DFT results

compound & symmetry & method & magnetic moment [Bohr magnetons per atom] \\
\hline
silver cobalt vanadium fluoride (Ag2CoVF7) & Imma & r2SCAN meta-GGA & 0.09 \\